## Cu₄SSb₄Se₃Te₄ (Pm, no. 6), (001) biaxial strain, ε = -3%
HSE06+D3(BJ) results
calculated band gap: 0.86 eV

## Ge₂Ni₂PtRu (P4mm, no. 99)
SCAN+rVV10 results
net magnetic moment μ: 0.22 Bohr magnetons per atom

## NbPt3S3Se5 (P3m1)
rVV10 results
average volume per atom: 21.4 Å^3/atom

## AsFeTa (P-62m, no. 189)
DFT (PBEsol) results
electronic density of states near the Fermi level (within about 0.2 eV): 0.696 states/eV per atom
spin polarization near the Fermi level: 20.03 %
arithmetic mean of the Voigt and Reuss shear moduli: 98.75 GPa
VRH Young's modulus: 260.7 GPa
elastic modulus C11: 370.1 GPa
elastic modulus C12: 169.7 GPa